{"compound": "ZrNiCuSi2", "space_group": "I-4m2", "system": "(100) surface, 5.6 Å film", "method": "SCAN+rVV10", "E_vac − EF [eV]": 4.7}
{"compound": "MoOCl3", "space_group": "#14", "system": "substitutional Ta impurity at the Mo site (Ta_Mo), 1 of 8 replaced", "method": "r2SCAN+rVV10", "net magnetic moment of the simulation cell (spin only) [Bohr magnetons]": 7, "maximum site-projected spin moment [Bohr magnetons]": 0.453}
{"compound": "Sc3Co2Si4", "space_group": "#12", "system": "(010) facet, 3.9-Å-thick slab", "method": "DFT (r2SCAN)", "mean nearest-neighbour distance [Å]": 2.287, "extent of the slab's atomic coordinates along the surface normal [Å]": 2.657, "minimum nearest-neighbour distance [Å]": 2.177}
{"compound": "Y2Pt6P", "space_group": "#166", "system": "(0001) facet, 17.0-Å-thick slab", "method": "N12", "E_vac − EF [eV]": 4.5}